Simulation summary

Calculations on ordered Hg0.4Zn0.6SnP2 in No. 43 with DD-r²SCANH with spin-orbit coupling yield an excess of the least direct gap over the band gap by DD-r2SCANH of 0.00 eV.

With DD-r²SCANH with spin-orbit coupling, we obtain for SrAgTiTaO6 in No. 146 an excess of the least direct gap over the band gap by DD-r2SCANH of 0.11 eV.

With DD-r²SCANH, we obtain for ordered K0.5Na0.5Si in No. 142 an excess of the least direct gap over the band gap by DD-r2SCANH of 0.26 eV.

Calculations on Ra2MgMoO6 in No. 225 with DD-r²SCANH with spin-orbit coupling yield an excess of the least direct gap over the band gap by DD-r2SCANH of 0.14 eV.

With DD-r²SCANH, we obtain for K2MgP2S6 in No. 14 an excess of the least direct gap over the band gap by DD-r2SCANH of 0.04 eV.

With DD-r²SCANH with spin-orbit coupling, we obtain for Sr2AlSbO6 in No. 225 an excess of the least direct gap over the band gap by DD-r2SCANH of 0.00 eV.

Calculations on KAcN2H2 in No. 166 with DD-r²SCANH with spin-orbit coupling yield an excess of the least direct gap over the band gap by DD-r2SCANH of 0.10 eV.

Calculations on Sc2Si2O7 in P43212 with DD-r²SCANH yield an excess of the least direct gap over the band gap by DD-r2SCANH of 0.05 eV.

With DD-r²SCANH with spin-orbit coupling, we obtain for SrBiO3 in No. 14 an excess of the least direct gap over the band gap by DD-r2SCANH of 0.80 eV.

Calculations on Cd2AlTaO6 in No. 146 with DD-r²SCANH with spin-orbit coupling yield an excess of the least direct gap over the band gap by DD-r2SCANH of 0.18 eV.

Calculations on CaAl2SiN4 in No. 152 with DD-r²SCANH yield an excess of the least direct gap over the band gap by DD-r2SCANH of 0.03 eV.

With DD-r²SCANH with spin-orbit coupling, we obtain for ThTe2 in No. 164 an excess of the least direct gap over the band gap by DD-r2SCANH of 0.22 eV.